[HSE06-D3(BJ)//r2SCAN+rVV10 with a CCSD(T) cluster correction] α-cristobalite SiO2(101) with 4.9 single silanols per nm², etch step (*O)SiF3 + HCOOH(g) → *OH + SiF3(OCHO)(g) (HCOOH breaking the last Si-O back bond; once the site has reacted with 2 HF), 1.63 nm² cell (remark: not checked against measurements): adsorption energy before reaction (negative if bound) = -0.71 eV, reaction energy (from the separated reactants to the separated products) = 0.59 eV, reaction energy (from the separated reactants to the adsorbed products, before desorption) = -0.08 eV, desorption energy of the gaseous product = 0.67 eV